Compound; Symmetry; Functional; Remark; ΔE_f [eV atom⁻¹]; experimental value
Al2 As3 In2 Sb1; No. 156; HSE06; doubtful: it includes the strain energy of another functional's geometry; -0.38; -
Fe-Co-Pd-Pt compound FeCoPd4Pt10; No. 12; PET-OMat-S (machine-learned potential); -; -0.03; -
Ba2BiSb3S8; Cm; rev-vdW-DF2; -; -0.93; -
Zr-Pt-Ni-Pd compound ZrPtNi3Pd; No. 9; HSE06; doubtful: it includes the strain energy of another functional's geometry; -0.46; -
Au1 O1 S1 Y1; No. 67; PBEsol; -; -2.01; -
gold mercury gallium telluride (AuHg2GaTe4); No. 121; r²SCAN; -; -0.23; -
Rh-Al compound Rh3Al; No. 59; OFR2; doubtful: it includes the strain energy of another functional's geometry; -0.44; -
lead tin cadmium selenide (PbSnCdSe3); No. 11; SOGGA; -; -0.42; -
ruthenium silicide (Ru2Si); No. 225; r2SCAN-L; -; -0.10; -
indium aluminum arsenide (InAlAs2); No. 156; LDA; -; -0.32; -
TiCr5Ga2; P-4m2; HSE06; doubtful: it includes the strain energy of another functional's geometry; 0.63; -
Zr-Au compound Zr3Au2; No. 139; PBEsol; -; -0.43; -
Ta-Fe-Rh compound TaFeRh6; No. 123; r²SCAN; -; -0.36; -
chromium aluminum nitride (Cr4AlN3); No. 194; MS1; doubtful: it includes the strain energy of another functional's geometry; -0.45; -
cadmium gallate; No. 160; r2SCAN+D3(BJ); -; -1.86; CdGa2O4 (cubic): formation enthalpy -1355.6 kJ/mol (298 K)
hafnium zirconium nickel silicide (Hf2ZrNi4Si4); No. 71; r²SCAN; -; -0.90; -